Calculated properties

hexagonal VInSe2 in P-6m2, (11-20) face, 6.6-Å-thick slab by HISS → theoretical band gap 0.00 eV
trigonal ZrHfAsP in P-3m1, (11-20) face, 3.7-Å-thick slab by DFT (PBEsol) → surface energy 1.50 J/m2
Mg2Zn3S5 in Imm2, (100) surface, 3.9 Å film by HISS (remark: doubtful: it includes the strain energy of another functional's geometry) → surface energy 0.46 J/m2
trigonal Zn6Se5Te in P31m by PET-OMAD-S (machine-learned potential) → lowest optical phonon at the zone centre (negative if imaginary) 47.71 cm⁻¹
tetragonal Zn2PBr in I-42d, Si_P, on 1 of 10 sublattice sites by DD-r2SCANH → theoretical widest gap near the Fermi level 2.149 eV, theoretical gap between filled and empty levels 0.000 eV, net spin moment of the cell 1 μB, largest spin moment on one atom 0.242 μB
orthorhombic Sn2Si3C4Ge in Imm2, (010) face, 6.9-Å-thick slab by DFT-LDA (remark: doubtful: it includes the strain energy of another functional's geometry) → surface energy 1.44 J/m2
triclinic HgIn2Te2 in P-1, neutral Te_i, 30-atom supercell, elemental reference states by r2SCAN meta-GGA (remark: doubtful: a label or description may not fit the structure that was computed) → defect formation energy -0.03 eV
L12 SnPt3 in Pm-3m, Au_Pt, 16.7% Au-doped by r2SCAN+SOC → density of states within about 0.4 eV of the Fermi level 0.421 states/eV per atom
rock-salt GaP in Fm-3m by r2SCAN meta-GGA → lattice constant a 5.116 Å, density 4.994 g/cm³, mean distance to the nearest neighbour 2.558 Å, shortest distance between two atoms 2.558 Å; vs expt.: GaP (zinc-blende, F-43m): density 4.129 g/cm³ (X-ray density from lattice constant)
tetragonal AlCa2Sr in P4mm, (110) face, 8.2-Å-thick slab by AM05 → density of states within about 0.2 eV of the Fermi level 0.932 states/eV per atom
Sc2PtPd, (110) film, about 9 Å thick, with Ru for the outermost Pd by DFT (PBEsol) (remark: doubtful) → density of states within about 0.2 eV of the Fermi level 0.608 states/eV per atom
orthorhombic Au2PdHf in Pmmn, (001) face, 15.0-Å-thick slab by HSE06 hybrid DFT → density of states within about 0.2 eV of the Fermi level 0.397 states/eV per atom